Calculated properties

[PET-OMAD-S (machine-learned potential)] Nb5B2As in Fmmm, orthorhombic, N_i^{0}, 32-atom supercell, elemental reference states: defect formation enthalpy ΔHf = -0.87 eV